DFT results

| compound | symmetry | case | method | remark | carbon 1s core-electron binding energy minus its value at the same site in the defect-free lattice [eV] | C 1s XPS chemical shift vs. the mean of all carbon sites in the defect-free crystal [eV] | initial-state contribution to the C 1s core-level shift relative to the same site in the perfect crystal [eV] | screening contribution to the C 1s binding-energy shift with respect to the corresponding site in the pristine crystal [eV] |
|---|---|---|---|---|---|---|---|---|
| 4H-silicon carbide | P63mc | P substituting for C next to a vacancy on the C sublattice, 4H polytype, charge -1, on the C site with 4 Si at 1.88 to 1.90 Å, atom: C with 4 Si at 1.84 to 2.29 Å, 3.0 Å from the defect | r²SCAN ΔSCF | such values missed their lab check | -1.15 | -1.17 | -0.81 | -0.34 |